First-principles data

RuCu2 in #139, (001) slab, d_slab = 5.8 Å by GGA-PBE => average nearest-neighbor distance 2.563 Å, film thickness measured between the outermost atomic centers 3.839 Å, shortest interatomic distance 2.563 Å
NiCu in #12, (110) slab, d_slab = 7.2 Å by GGA-PBE => average nearest-neighbor distance 2.415 Å, film thickness measured between the outermost atomic centers 6.255 Å, shortest interatomic distance 2.355 Å
Co in Fm-3m, (001) surface, 19.4 Å film by GGA-PBE => average nearest-neighbor distance 2.467 Å, film thickness measured between the outermost atomic centers 17.50 Å, shortest interatomic distance 2.437 Å
hcp Zr, (0001) slab, d_slab = 12.8 Å by GGA-PBEsol => average nearest-neighbor distance 3.053 Å, film thickness measured between the outermost atomic centers 10.01 Å, shortest interatomic distance 3.021 Å
w-BN, (11-20) slab, d_slab = 6.4 Å by GGA-PBEsol => average nearest-neighbor distance 1.491 Å, film thickness measured between the outermost atomic centers 5.012 Å, shortest interatomic distance 1.413 Å
lithium-intercalated graphite (LiC6), (10-10) slab, d_slab = 11.2 Å by GGA-PBEsol => average nearest-neighbor distance 1.512 Å, film thickness measured between the outermost atomic centers 9.832 Å, shortest interatomic distance 1.294 Å
1T-PtTe2, (10-10) slab, d_slab = 10.5 Å by GGA-PBE => average nearest-neighbor distance 2.672 Å, film thickness measured between the outermost atomic centers 9.123 Å, shortest interatomic distance 2.672 Å
ordered In0.4Ga0.2Al0.4Sb in #160, (11-20) slab, d_slab = 4.5 Å by GGA-PBE => average nearest-neighbor distance 2.704 Å, film thickness measured between the outermost atomic centers 3.165 Å, shortest interatomic distance 2.642 Å
SrInAl2Sb in P3m1, (11-20) surface, 4.5 Å film by GGA-PBEsol => average nearest-neighbor distance 2.821 Å, film thickness measured between the outermost atomic centers 3.217 Å, shortest interatomic distance 2.690 Å
ordered Mg0.5Zn0.5O in #40, (100) slab, d_slab = 14.8 Å by GGA-PBE => average nearest-neighbor distance 1.948 Å, film thickness measured between the outermost atomic centers 13.22 Å, shortest interatomic distance 1.899 Å
AgCuS in #63, (100) slab, d_slab = 7.8 Å by GGA-PBEsol => average nearest-neighbor distance 2.254 Å, film thickness measured between the outermost atomic centers 6.601 Å, shortest interatomic distance 2.138 Å
W5Mo2 in #69, (100) slab, d_slab = 4.8 Å by GGA-PBE => average nearest-neighbor distance 2.565 Å, film thickness measured between the outermost atomic centers 3.131 Å, shortest interatomic distance 2.491 Å
TiMo in #65, (100) slab, d_slab = 10.9 Å by DFT-LDA => average nearest-neighbor distance 2.562 Å, film thickness measured between the outermost atomic centers 9.225 Å, shortest interatomic distance 2.508 Å
InGaNSb in #156, (11-20) slab, d_slab = 5.8 Å by GGA-PBEsol => average nearest-neighbor distance 2.129 Å, film thickness measured between the outermost atomic centers 4.897 Å, shortest interatomic distance 1.853 Å
SrS, (001) film, about 12 Å thick, with Mg for the outermost Sr by GGA-PBE => average nearest-neighbor distance 2.679 Å, vertical height h between the lowest and highest atoms 8.778 Å, distance from a substituent to the closest unsubstituted atom of the slab 2.518 Å
Hg2SeTe in P3m1, (11-20) surface, 9.1 Å film by GGA-PBE => average nearest-neighbor distance 2.699 Å, film thickness measured between the outermost atomic centers 7.589 Å, shortest interatomic distance 2.638 Å